Simulation summary

formula & symmetry & system & theory & remark & result \\
\hline
4H-silicon carbide & - & C–H complex (C_i–H_i), 4H polytype, charge -1, on the C site with 4 Si at 1.88 to 1.90 Å & r2SCAN meta-GGA & such values missed their lab check; the frozen core may make Si's shifts 10 to 20% too large & Si 2p binding energy shift relative to defect-free bulk in the initial-state approximation (single atom 1.9 Å from the defect centre) -1.15 eV; Si 2p binding energy shift relative to defect-free bulk in the initial-state approximation (single atom 2.0 Å from the defect centre) -0.57 eV; Si 2p binding energy shift relative to defect-free bulk in the initial-state approximation (single atom 2.2 Å from the defect centre) -0.63 eV; Si 2p binding energy shift relative to defect-free bulk in the initial-state approximation (single atom 2.5 Å from the defect centre) -0.33 eV; Si 2p binding energy shift relative to defect-free bulk in the initial-state approximation (single atom 2.6 Å from the defect centre) -0.26 eV; Si 2p binding energy shift relative to defect-free bulk in the initial-state approximation (single atom 2.8 Å from the defect centre) -0.40 eV \\
silicon-I & - & Mg interstitial (Mg_i), charge +2 & r2SCAN meta-GGA & such values missed their lab check; one k-point can split like atoms by about 0.3 eV; the frozen core may make Si's shifts 10 to 20% too large & Si 2p core-electron binding energy shift ΔCEBE referenced to defect-free bulk (initial-state model, mean of 4 atoms at a distance of 2.5 Å from the defect centre) 1.05 eV; Si 2p core-electron binding energy shift ΔCEBE referenced to defect-free bulk (initial-state model, mean of 6 atoms at a distance of 2.8 Å from the defect centre) 0.89 eV; Si 2p core-electron binding energy shift ΔCEBE referenced to defect-free bulk (initial-state model, mean of 5 atoms at a distance of 4.5 Å from the defect centre) 0.53 eV \\
beta-silicon nitride & - & N antisite on the Si site (N_Si), charge -3 & r2SCAN meta-GGA & such values missed their lab check; the frozen core may make Si's shifts 10 to 20% too large & Si 2p binding energy shift relative to defect-free bulk in the initial-state approximation (single atom 2.3 Å from the defect centre) -1.95 eV; Si 2p binding energy shift relative to defect-free bulk in the initial-state approximation (single atom 2.6 Å from the defect centre) -1.60 eV; Si 2p binding energy shift relative to defect-free bulk in the initial-state approximation (single atom 2.7 Å from the defect centre) -1.31 eV; Si 2p binding energy shift relative to defect-free bulk in the initial-state approximation (single atom 2.8 Å from the defect centre) -1.64 eV; Si 2p binding energy shift relative to defect-free bulk in the initial-state approximation (single atom 3.2 Å from the defect centre) -2.35 eV; Si 2p binding energy shift relative to defect-free bulk in the initial-state approximation (single atom 3.4 Å from the defect centre) -2.38 eV \\
low quartz (silicon dioxide) & - & Br-for-O substitution (Br_O), charge +1 & r2SCAN meta-GGA & such values missed their lab check; the frozen core may make Si's shifts 10 to 20% too large & initial-state Si 2p core-level binding-energy shift relative to the perfect crystal (single atom 2.3 Å from the defect center, lower value of the 2 inequivalent sites at that distance) 1.67 eV; initial-state chemical shift of the silicon 2p binding energy, referenced to the perfect lattice, for the atom with the higher value of 2 distinct kinds lying 2.3 Å from the centre of the defect 1.75 eV; Si 2p binding energy shift relative to defect-free bulk in the initial-state approximation (single atom 3.3 Å from the defect centre) 0.79 eV; Si 2p binding energy shift relative to defect-free bulk in the initial-state approximation (single atom 3.6 Å from the defect centre) 0.94 eV \\
disilicon dinitride oxide & Cmc21, orthorhombic & F–N complex (F_O–N_O), charge 0 & r2SCAN meta-GGA & such values missed their lab check; the frozen core may make Si's shifts 10 to 20% too large & Si 2p core-electron binding energy shift ΔCEBE referenced to defect-free bulk (initial-state model, mean of 2 atoms at a distance of 2.1 Å from the defect centre) 0.80 eV; Si 2p core-electron binding energy shift ΔCEBE referenced to defect-free bulk (initial-state model, mean of 2 atoms at a distance of 2.3 Å from the defect centre) -1.08 eV \\
zincblende SiGe & - & B–P complex (B_Ge–P_Ge), an ordered alloy, charge 0 & r2SCAN meta-GGA & such values missed their lab check; one k-point can split like atoms by about 0.3 eV; the frozen core may make Si's shifts 10 to 20% too large & Si 2p binding energy shift relative to defect-free bulk in the initial-state approximation (single atom 1.2 Å from the defect centre) 0.47 eV; Si 2p core-electron binding energy shift ΔCEBE referenced to defect-free bulk (initial-state model, mean of 2 atoms at a distance of 2.8 Å from the defect centre) -0.07 eV; Si 2p core-electron binding energy shift ΔCEBE referenced to defect-free bulk (initial-state model, mean of 2 atoms at a distance of 3.1 Å from the defect centre) 0.49 eV; Si 2p binding energy shift relative to defect-free bulk in the initial-state approximation (single atom 3.8 Å from the defect centre) -0.03 eV; Si 2p binding energy shift relative to defect-free bulk in the initial-state approximation (single atom 4.1 Å from the defect centre) 0.58 eV \\